Simulation summary

Within DFT-r2SCAN, Sc2Pd4CuSn (R-3m) is found to have an ε″ (interband, 3 eV) of 11 and an ε″ (interband, 5 eV) of 7.0.

Within DFT-r2SCAN, Ag8Al2Ga (C2/m) is found to have an ε″ (interband, 3 eV) of 7.8 and an ε″ (interband, 5 eV) of 3.6.

Ca4LaTe5 (I4/mmm) was studied in r2SCAN+rVV10, where its ε″ (interband, 3 eV) equals 3.1 and its ε″ (interband, 5 eV) equals 8.7.

Bi4Ca2Sb (I4/mmm) was studied in r2SCAN+rVV10, where its ε″ (interband, 0.5 eV) equals 106, its ε″ (interband, 0.75 eV) equals 58, its ε″ (interband, 1 eV) equals 36, its ε″ (interband, 1.25 eV) equals 28, its ε″ (interband, 1.5 eV) equals 17 and its ε″ (interband, 2 eV) equals 7.9.

Al2Ca3Sn2 (Immm) was studied in DFT-r2SCAN, where its ε″ (interband, 0.5 eV) equals 4.8, its ε″ (interband, 0.75 eV) equals 7.4, its ε″ (interband, 1 eV) equals 10, its ε″ (interband, 1.25 eV) equals 11, its ε″ (interband, 1.5 eV) equals 9.5 and its ε″ (interband, 2 eV) equals 19.

LaSn6Sr (P4/mmm) was studied in DFT-r2SCAN, where its ε″ (interband, 3 eV) equals 8.9 and its ε″ (interband, 5 eV) equals 5.5.

BiSb2 (Cm) was studied in r2SCAN+rVV10, where its ε″ (interband, 3 eV) equals 11 and its ε″ (interband, 5 eV) equals 4.0.

Within r2SCAN+rVV10, Sc3Se4 (R-3m) is found to have an ε″ (interband, 3 eV) of 9.0 and an ε″ (interband, 5 eV) of 7.2.